Computed values

HSE06 ΔSCF on r²SCAN+rVV10 geometries gives a surface Cu atom (bonded to O, and to F of the adsorbate; 1.1 Å below the adsorbate-free surface's top heavy atom; one of 4 alike) beside reacted NF3 (split into NO (with O from the slab, with no bond to the surface) and 3 × F (on Cu)) on pristine Cu2O(111) (coverage 0.81 per nm²) (remark: its lab check passed, but had no case like this; another termination may be more stable; the surface is metastable, as it has a lower form; includes a rearrangement of the slab; other products may be lower; less sure, as electrons probably drifted into a level that the hole pulls down; less sure for a transition metal in a compound) a Cu 2p3/2 relative binding energy (substrate line set to zero) of -0.59 eV.